Formula	System	Theory	Remark	Result
bare Si0.5Ge0.5(100) slab with surface dimers buckled in a p(2 × 2) pattern	O atom (bonded to 2 Si and Ge of the surface) of reacted O2 (split into O (on Si) and O (on Ge and Si)), surface concentration Γ = 0.82 nm⁻²	r²SCAN ΔSCF on r²SCAN+rVV10 geometries	not checked against measurements; one random arrangement of the alloy; other products may be lower	XPS chemical shift of O 1s vs. O bonded to 2 H in H2O(g) -3.31 eV; O 1s BE shift, initial-state part (reference: O bonded to 2 H in gas-phase H2O) 1.47 eV; screening term in ΔE_B(O 1s) relative to O bound to 2 H in H2O(g) -4.78 eV
pristine α-Al2O3(0001)	ordered monolayer of the carboxylic acid C19H38O2 (R-COOH → RCOO* + H*, R = octadecyl, H* on a surface anion)	rev-vdW-DF2	not checked against measurements; a small difference, which magnifies errors	differential reaction energy per molecule from 2.56 to 3.41 molecules/nm² (negative = favorable) -4.2 eV